crystal, symmetry, system, method, result
strontium tellurate(010) slab, P2/c, 12.1 Å thick film, DFT (LDA), ionization potential 5.72 eV
Tl2HfSe3, P21/m, -, HISS+SOC, theoretical bandgap energy 0.92 eV